{"formula": "Zn2SbPO6", "sg": "Cmcm, no. 63", "xc": "r2SCAN", "electron effective mass [electron masses]": 0.84}
{"formula": "C9H4Cl3IO", "sg": "P-1, no. 2", "case": "1.5 GPa", "xc": "HSE06+D3(BJ)", "remark": "doubtful", "electron effective mass [electron masses]": 2.08}
{"formula": "C3HClTe3", "sg": "P21/c, no. 14", "xc": "r²SCAN+D3(BJ)", "electron effective mass [electron masses]": 1.37}
{"formula": "SrMg2Te3", "sg": "P-3m1, no. 164", "xc": "HSE06", "electron effective mass [electron masses]": 0.27}
{"formula": "Mg4S2I3Br", "sg": "Cm, no. 8", "case": "constrained to the Mg4Se2I3Br lattice", "xc": "HISS", "remark": "doubtful", "electron effective mass [electron masses]": 0.44}
{"formula": "CsRbAg6Te4", "sg": "C2/m", "case": "+1.6% uniaxial strain along [001]", "xc": "LDA", "electron effective mass [electron masses]": 0.41}
{"formula": "Lu3Cu3SeS5", "sg": "P31m", "case": "+3% shear strain between [1-100] and [11-20]", "xc": "r²SCAN+D4", "remark": "doubtful", "electron effective mass [electron masses]": 0.68}
{"formula": "Zn3Ga2Se6", "sg": "R3", "xc": "PBEsol", "electron effective mass [electron masses]": 0.13}